Computed values

- Co2SiZn, film, in (110) orientation,, film thickness ~11 Å, plane indexed on the ordered lattice, Ni replacing the outermost Co atoms: HSEsol calculated band gap 0.00 eV
- SrRh2Zn, (11-20) film, about 11 Å thick (on the ordered crystal's own axes), with Ru for the outermost Rh: HISS calculated band gap 0.00 eV
- MgSe4Ta2 in Pnnm: revPBE0 calculated band gap 1.45 eV
- Ca2Sr2Zn3 in R-3m: PBEsol calculated band gap 0.00 eV